DFT results

| formula | system | method | remark | result |
|---|---|---|---|---|
| non-crystalline In-Zn oxide of metal composition In:Zn = 1:2 | Zn atom (bonded to 4 O; 3.93 Å from the defect) at interstitial H (charge +1; as a hydroxyl; nearest metals Zn at 2.4 Å, Zn at 2.5 Å, Zn at 2.6 Å, In at 2.7 Å and Zn at 3.0 Å) | HSE06 on r2SCAN geometries | such values missed their lab check; a learned potential made the glass | nuclear quadrupole coupling constant C_Q of ⁶⁷Zn 24.5 MHz |
| fluorinated MgO(111) with 13.1 bridging F per nm² and 4.4 adsorbed HF per nm² | cell area 0.92 nm² | r2SCAN+rVV10 | a rebuilt layer, which a real surface needn't reach | mean QTAIM (Bader) atomic charge in the starting surface, surface O subsequently bonded to 1 added H -1.73 e; mean Bader charge of surface O bonded to 1 added H, after modification -1.50 e; initial mean bond distance to back-bonded Mg neighbors, intact bonds, for surface O that takes up 1 added H 2.099 angstrom; final mean length of surviving O–Mg back bonds at surface O coordinated by 1 added H 2.100 angstrom |
| the reaction (Cp)* → cyclo[CCHCHCHCH]* + H* on Ir(100) | - | r2SCAN+rVV10//rev-vdW-DF2 | the same calculation in rev-vdW-DF2 missed its lab check | energy barrier for the surface reaction from the adsorbed initial state 1.31 eV |
| the product complex of the gas-phase protolysis Pt(CH2CHCH2)2 + HI → Pt(CH2CHCH2)I + CH3CHCH2 | singlet | r2SCAN-D4//ωB97X-D3(BJ) | not checked against measurements | enthalpy relative to the separated reactants at 298 K -149.7 kJ mol⁻¹ |
| bare (0001)-oriented α-Al₂O₃ substrate | ordered monolayer of the phosphonic acid C6H2F5O3P (R-PO(OH)2 → RPO3H* + H*, R = pentafluorophenyl, H* on a surface anion), Γ = 2.56 molecules nm⁻², 1/cell | BEEF-vdW on rev-vdW-DF2 geometries | not checked against measurements; protons moved, so the layer isn't quite the equation's product; includes a rearrangement of the surface | SAM formation energy per molecule vs the unfunctionalized surface and gas-phase precursor (negative if exothermic) -4.34 eV |
| WOF₄(a) → WOF₃(a) + F(a) on Si-terminated t-WSi₂(112) predosed to a coverage of 7.2 H atoms/nm² | A = 1.24 nm² | optB88-vdW//rev-vdW-DF2 | the same calculation in rev-vdW-DF2 missed its lab check on clean surfaces' barriers; the barrier may be too high, as the path starts above the reactants' lowest state; the layer rearranges into a higher form than its reference, and a lower one may exist | energy barrier for the surface reaction from the adsorbed initial state 0.67 eV |
| reduced-density amorphous InGaZnO₄ (ρ = 4.75 g cm⁻³) | O atom (bonded to 2 In, 1 Ga and 1 Zn; 2.57 Å from the defect) at an O vacancy (charge +2; the missing O was bonded to 3 In and 1 Ga; nearest metals In at 2.0 Å, In at 2.2 Å, Ga at 2.4 Å, In at 2.8 Å and Zn at 3.6 Å) | LAK on r2SCAN geometries | such values missed their lab check; a learned potential made the glass; includes a lasting rearrangement of the glass; the sign means little, as η is near 1 | NQCC C_Q for ¹⁷O 1.85 MHz |
| trisilylamine adsorbed on hydroxylated monoclinic HfO2(001), with 7.6 bridging OH per nm² | coverage 0.95 per nm², intact | rev-vdW-DF2//r2SCAN+rVV10 | not checked against measurements | E_ad (negative values indicate attraction to the surface) -0.68 eV |
| in-layer H interstitial defect in free-standing ML 1T-ZrSe₂ | - | rev-vdW-DF2 | the same atoms are lower as another defect; such values missed their lab check | transition level (+1/-1) above E_v 0.02 eV; transition level (+1/-1) below E_c 0.44 eV; CTL (+1/-1) w.r.t. vacuum -5.75 eV |
| GaAs (F-43m) with Hf on 6.25% of the Ga sites (1.4×10²¹ cm⁻³) | periodic array of neutral dopants, at the undoped r2SCAN lattice, no spin-orbit coupling | HSE06 on r2SCAN geometries | not checked against measurements | mean energy of the fifth-lowest majority-spin Hf d level in the conduction band (above the valence band edge) 4.47 eV; bottom of the fifth-lowest majority-spin Hf d level in the conduction band (above the valence band edge) 4.22 eV; top of the fifth-lowest majority-spin Hf d level in the conduction band (above the valence band edge) 4.71 eV; filling of the fifth-lowest majority-spin Hf d level in the conduction band 0.0 %; share on Hf of the fifth-lowest majority-spin Hf d level in the conduction band 34 % |
| reaction Ru(C2H5)Cp(CO)2* → Ru(C2H5)Cp(CO)* + CO* on Ru(10-15) precovered with 4.1 C2H5 per nm² | A = 1.69 nm² | RPBE//rev-vdW-DF2 | the reactant is unbound in this method, so this means little | energy barrier for the surface reaction from the adsorbed initial state 0.29 eV |
| zb-GaN:Sr,Sn with Sr on 4.17% and Sn on 4.17% of cation sites | 0 GPa, Ga₄₄Sr₂Sn₂N₄₈ quasirandom supercell, single configuration | HSE06 on r2SCAN+rVV10 geometries | not checked against measurements | valence band offset relative to the wurtzite phase (anion-aligned) 0.49 eV; LUMO level relative to the wurtzite phase's LUMO, aligned at the anions -0.22 eV |